DFT results

ordered In1.5Ga1.5S4 in Imm2, neutral V(S) center (site 4 of 4), 28-atom supercell by DFT-PBEsol (remark: doubtful: the average over energy may be far from the value at the Fermi level itself, and can even change the other way) -> density of states within about 0.4 eV of the Fermi energy 0.211 states/eV per atom
CaTa2O6 (calcium metatantalate) in C2/m by GW (G0W0@r2SCAN) -> theoretical largest energy gap near the Fermi level 6.525 eV, theoretical E_gap (HOMO-LUMO) 6.525 eV [measured: CaTa2O6 (phase not stated): band gap 4.0 eV]
Pd3ZnO6 in Cmmm, neutral V(Pd) center (4-fold site), relative to the pure elements, supercell of 40 atoms by SOGGA11 (remark: doubtful: it includes the strain energy of another functional's geometry) -> E_form 2.32 eV
Mg2RuH6(111) slab in Fm-3m, film 3.8 angstroms in thickness by vdW-DF-C09 -> IP 5.30 eV
Pt6Pd5Ga in Immm by DFT (r2SCAN) -> formation energy -0.18 eV per atom
Nb3TaVN5 in Cm by AM05 -> density of states within about 0.4 eV of the Fermi energy 0.186 states/eV per atom
CaMgPd, thin film exposing the (100) face, ca. 14 Å thick by SG4 -> density of states within about 0.2 eV of the Fermi energy 0.413 states/eV per atom
Rh2Pd in I4/mmm by hybrid DFT (HSE06) -> theoretical energy gap 0.00 eV